Computed values

Compound & Symmetry & Theory & Result \\
\hline
Pd5PtSn2 & I4/mmm & revTPSS & average DOS within approximately ±0.4 eV of the Fermi level 0.410 states/eV per atom \\
FeCo2Zn & Fm-3m & PET-OMat-S (machine-learned potential) & isotropic shear modulus μ (Hill approximation) 73.44 GPa; Young's modulus E in the Hill approximation 193.0 GPa; VRH Poisson's ratio 0.314 \\